1. bare RuAl(110) surface, ordered monolayer of the carboxylic acid C19H38O2 (R-COOH → RCOO* + ½ H2, R = octadecyl), 2-molecule cell, 3.19 molecules/nm²: rev-vdW-DF2 (remark: this kind of calculation missed its lab check; r2SCAN+rVV10's magnetism here may be an artefact; such tilts were far too large) average angle between the molecular tails and the surface normal 57 degrees